{"compound": "Hf2ZrS3Se3", "space_group": "P31m", "method": "r2SCAN", "calculated bandgap [eV]": 0.98}
{"compound": "MgLa14Bi", "space_group": "P4/mmm", "system": "neutral La vacancy (site 5 of 5), 32-atom cell", "method": "mBEEF", "density of states within about 0.4 eV of the Fermi energy [states/eV per atom]": 1.376}
{"compound": "Co2PtAl3", "system": "film with its surfaces parallel to the (110) planes, about 8 Å thick (on the ordered crystal's own axes), with Ru for the outermost Al", "method": "HSE06", "remark": "doubtful", "work function [eV]": 4.87}
{"compound": "Cd5Zn3S6Te2", "space_group": "R3m", "method": "r2SCAN", "lattice parameter a [Å]": 4.125, "lattice constant c [Å]": 82.38}
{"compound": "HfMoGe", "space_group": "Pnma", "system": "(0 0 1)-oriented surface, 12.4 Å film", "method": "LDA", "work function [eV]": 4.55}
{"compound": "Ag2AsSe3", "space_group": "Imm2", "system": "(0 1 0)-oriented surface, 12.0 Å film", "method": "BLYP", "remark": "doubtful: it includes the strain energy of another functional's geometry", "specific surface energy [J/m²]": 0.17}
{"compound": "TaMoN", "space_group": "P4/nmm", "system": "Cd(Ta), 1 in 8", "method": "PBEsol", "density of states within about 0.4 eV of the Fermi energy [states/eV per atom]": 0.302}
{"compound": "Au5Ag4Ge", "space_group": "P4/mmm", "method": "PBEsol", "volume per atom [A^3/atom]": 17.0}
{"compound": "InGa2AlAs4", "space_group": "Pm", "system": "Ge(Ga) (site 2 of 2), 1 in 8", "method": "PET-MAD-S 1.6 (machine-learned potential)", "substitution energy E_sub [eV]": 0.96}
{"compound": "ScIrCoIn", "space_group": "F-43m", "method": "LDA", "remark": "doubtful: it includes the strain energy of another functional's geometry", "E_f [eV/atom]": -0.49}
{"compound": "Mg4CuGa", "space_group": "I422", "system": "In substituting for Mg, 1 in 16", "method": "SevenNet-l3i5 (machine-learned potential)", "substitution energy E_sub [eV]": -0.02}
{"compound": "Mn3GaN", "space_group": "Pm-3m", "experimental value": "ordered moment 2.34 μB (cubic, for Mn, 4.2 K)", "method": "PBEsol", "density of states within about 0.4 eV of the Fermi energy [states/eV per atom]": 0.768, "spin polarisation near the Fermi level [%]": -14.92, "maximum spin magnetic moment on a single atom [Bohr magnetons]": 0.904}
{"compound": "CaMgTaN3", "space_group": "P2_1/m", "system": "neutral H(i), 24-atom cell, from the pure elements", "method": "HSE06", "remark": "doubtful: it includes the strain energy of another functional's geometry", "defect formation energy [eV]": 0.91}
{"compound": "SrGa2Al", "space_group": "Pnma", "system": "(1 1 0)-oriented surface, 9.1 Å film", "method": "PBEsol", "density of states within about 0.2 eV of the Fermi energy [states/eV per atom]": 0.453}
{"compound": "Hf3Co2Zn3", "space_group": "P-62m", "system": "(10-10) surface, 17.4 Å film", "method": "HSE06", "remark": "doubtful: it includes the strain energy of another functional's geometry", "specific surface energy [J/m²]": 2.33}
{"compound": "Mg5La6Ag", "space_group": "Cmmm", "system": "(1 0 0)-oriented surface, 8.2 Å film", "method": "PBEsol", "work function [eV]": 3.25}
{"compound": "IrPt2S6", "space_group": "C2/m", "system": "neutral v(Pt), 27-atom cell", "method": "r2SCAN+D3(BJ)-ATM", "density of states within about 0.4 eV of the Fermi energy [states/eV per atom]": 0.387}
{"compound": "Sc4Ir3Ni", "space_group": "I4/mmm", "system": "Co substituting for Ir (site 1 of 2), 1 in 12", "method": "r2SCAN", "density of states within about 0.4 eV of the Fermi energy [states/eV per atom]": 0.423}
{"compound": "Pt5AgSi", "space_group": "P4/mmm", "system": "neutral H(i), 28-atom cell", "method": "HSE06", "density of states within about 0.4 eV of the Fermi energy [states/eV per atom]": 0.507}
{"compound": "Mg5IrPd4", "space_group": "P4/mmm", "system": "Ni(Ir), 1 in 4", "method": "PBEsol", "density of states within about 0.4 eV of the Fermi energy [states/eV per atom]": 0.307}
{"compound": "ZrTiSe4", "space_group": "P2/m", "system": "Ta substituting for Zr, 1 in 4", "method": "r2SCAN+D3(BJ)", "substitution energy E_sub [eV]": 1.91}
{"compound": "delafossite AgInO2", "space_group": "R-3m", "system": "Se substituting for Ag, 1 in 16", "method": "PBEsol", "substitution energy E_sub [eV]": 0.54}
{"compound": "ZrNiCuSi2", "space_group": "I-4m2", "method": "PBEsol", "lowest zone-center optical phonon frequency (negative if imaginary) [cm⁻¹]": 165.3}
{"compound": "MnGe", "space_group": "P6/mmm", "system": "(10-11)-oriented surface, 10.8 Å film", "method": "r2SCAN", "work function [eV]": 4.63}